Computed values

We ran OFR2 on IrCuGa4 (P4/mmm) and found that its average volume per atom is 16.2 Å³ per atom. When TiPd2O6 (P-31m) is calculated with r2SCAN+rVV10, the average volume per atom is 10.3 Å³ per atom. When MgPb5 (P-62m) is calculated with WC, the DOS within ~0.2 eV of EF is 0.541 states/eV per atom. We ran DFT-r2SCAN on Rb2AuBr (R-3m) (on the lattice of Rb2AuCl) and found that its min. optical phonon freq. at Γ (imag. as negative) is 55.46 cm^-1, its average ε∞ is 3.123, its n_avg (long-wavelength limit, mean over directions) is 1.767 and its birefringence (ne − no) is -0.043. We ran rVV10 on Sn2ZrS3Te3 (P3m1) and found that its ρ is 5.314 g/cc, its average nearest-neighbor distance ⟨dNN⟩ is 2.789 angstrom, its unit cell dimension a is 3.917 angstrom, its c-axis lattice parameter is 18.99 angstrom and its ⟨dNN⟩ (Sn site, 6-fold coordination) is 2.828 angstrom. We ran DFT-HSE06 on bcc sodium ((111)-plane biaxial strain: -0.75%) (remark: doubtful: differences from other cells or methods may come from unequal k-meshes, smearings or other settings) and found that its direction-averaged in-plane stress σip (positive for tension) is -0.150 GPa. We ran DFT (LDA) on LaAg2Au2 (Immm) (remark: doubtful: it includes the strain energy of another functional's geometry) and found that its energy relative to the composition-weighted average of LaAu4 and LaAg4 in their I4/mmm forms is -38.96 meV per atom. We ran r2SCAN+rVV10 on Ni3Sn-type Mn3Sn and found that its ΔEf is -0.08 eV atom⁻¹.